First-principles data

Task: estimate the PBEsol result for Li2SrAg2P2 (R-3m).
Answer: density of states within about 0.4 eV of the Fermi level 0.126 states/eV per atom